Q: What does r²SCAN+rVV10 give for an orthorhombic TiSi(001)/hexagonal Mg(0001) stack?
A: The work of separation is 1.71 J/m², the shortest distance across is 2.64 Å and the contact potential is 0.0736 eV.

Q: What does r²SCAN+rVV10 give for a hexagonal MoP(10-10)/monoclinic HfZrO₄(001) [ferroelectric hafnia (100)] stack, coincidence cell 2 (remark: this method failed a lab check: work of separation)?
A: The work of separation is 0.818 J/m².

Task: estimate the r²SCAN+rVV10 result for a cubic Ar(110)/rhombohedral BaB₂O₄(11-20) stack.
Answer: work of separation 0.162 J/m², shortest distance across 3.18 Å and interface dipole -0.0172 eV

Q: What does r²SCAN+rVV10 give for a tetragonal Zr₅Te₄(110)/cubic TiC(100) stack?
A: The work of separation is 1.31 J/m², the shortest distance across is 2.23 Å and the contact potential is -1.08 eV.

Q: What does r²SCAN+rVV10 give for a cubic Cu(111)/cubic BaF₂(111) stack (remark: this method failed a lab check: work of separation)?
A: The work of separation is 0.544 J/m².

Task: estimate the r²SCAN+rVV10 result for I41/amd HfSiO4(100) on Fm-3m Li2Se(110).
Answer: work of separation 1.16 J/m², shortest distance across 1.96 Å and interface dipole 0.477 eV

Task: estimate the r²SCAN+rVV10 result for a monoclinic Mg₃P₂O₈(011)/cubic BN(110) stack.
Answer: work of separation 0.694 J/m², shortest distance across 1.51 Å and interface dipole -0.398 eV

Q: What does r²SCAN+rVV10 give for a cubic ThN(100)/cubic AlP(100) stack (remark: this method failed a lab check: work of separation)?
A: The work of separation is 2.02 J/m².

Q: What does r²SCAN+rVV10 give for P63/mmc TiSe(10-10) on Im-3m W(110), fit 4?
A: The work of separation is 2.78 J/m², the shortest distance across is 2.48 Å and the contact potential is -1.05 eV.

Task: estimate the r²SCAN+rVV10 result for Sr₂TiO₄(001) with a Sn(100) overlayer (remark: this method failed a lab check: a work of adhesion's change between two substrates).
Answer: work of separation 0.750 J/m², work of adhesion (at most twice the metal's surface energy) 0.746 J/m² and contact angle 75.2 degrees

Q: What does r²SCAN+rVV10 give for a hexagonal InGaO₃(0001)/tetragonal CuBS₂(101) stack?
A: The work of separation is 0.765 J/m², the shortest distance across is 1.89 Å and the interface dipole is 1.42 eV.

Task: estimate the r²SCAN+rVV10 result for a trigonal Sm₂O₂S(0001)/monoclinic BiVO₄(11-1) stack.
Answer: work of separation 0.716 J/m², shortest distance across 2.17 Å and interface dipole -0.0253 eV